Task: estimate the rev-vdW-DF2 result for Sn4C3Ge in P3m1 (-1% [1-100] uniaxial strain).
Answer: mean density of states in a window of roughly ±0.2 eV centred on EF 0.248 states/eV per atom, energy difference ΔE with respect to the unstrained lattice 0.466 meV/atom and axial stress under uniaxial loading (tensile positive) -1.184 GPa